Calculated properties

At the PET-OMat-S+D3(BJ) (machine-learned potential) level, KHBr2 (R-3m, no. 166) shows an elastic stiffness c11 of 11.39 GPa, an elastic stiffness c12 of 9.09 GPa, an elastic stiffness c13 of 10.40 GPa, an elastic stiffness c33 of 22.26 GPa and an elastic stiffness c44 of 0.15 GPa.
At the DFT-PBEsol level, Mo (molybdenum) (I4/mmm, no. 139) (remark: doubtful: the cell is unstable against strain in DFT) shows an elastic stiffness c11 of 402.6 GPa, an elastic stiffness c12 of 223.4 GPa, an elastic stiffness c13 of 188.3 GPa, an elastic stiffness c33 of 352.9 GPa and an elastic stiffness c44 of 38.50 GPa.
At the PET-OMat-S (machine-learned potential) level, MnFeHfGa2 (I-4m2, no. 119) (remark: doubtful: the cell is unstable against strain in DFT) shows an elastic stiffness c11 of 120.3 GPa, an elastic stiffness c12 of 147.0 GPa, an elastic stiffness c13 of 74.31 GPa, an elastic stiffness c33 of 202.4 GPa and an elastic stiffness c44 of 69.23 GPa.
At the SevenNet-0 (machine-learned potential) level, CsK3S2 (P-4m2) (on the lattice of CsRb3S2) shows an elastic stiffness c11 of 15.11 GPa, an elastic stiffness c12 of 12.47 GPa, an elastic stiffness c13 of 3.74 GPa, an elastic stiffness c33 of 23.30 GPa and an elastic stiffness c44 of -0.86 GPa.
At the MACE-MPA-0 (machine-learned potential) level, La3YSc2O9 (P3m1, no. 156) shows an elastic stiffness c11 of 132.0 GPa, an elastic stiffness c12 of 180.1 GPa, an elastic stiffness c13 of 84.35 GPa, an elastic stiffness c33 of 147.8 GPa and an elastic stiffness c44 of 35.06 GPa.
At the SevenNet-l3i5 (machine-learned potential) level, Co2AgCu2In (P-6m2, no. 187) shows an elastic stiffness c11 of 118.5 GPa, an elastic stiffness c12 of 200.0 GPa, an elastic stiffness c13 of 61.85 GPa, an elastic stiffness c33 of 242.7 GPa and an elastic stiffness c44 of 12.42 GPa.
At the DFT-HSE06 level, MoCu3Te4 (P-43m) (remark: doubtful: the cells may be in different spin or electronic states, so their differences needn't come from the stated change) shows an elastic stiffness c11 of 7.04 GPa and an elastic stiffness c12 of 29.40 GPa.
According to SevenNet-0 (machine-learned potential), LiIrF6 (R-3m) has an elastic stiffness c11 of -153.7 GPa, an elastic stiffness c12 of 223.3 GPa, an elastic stiffness c13 of 27.59 GPa, an elastic stiffness c33 of 47.18 GPa and an elastic stiffness c44 of -38.29 GPa.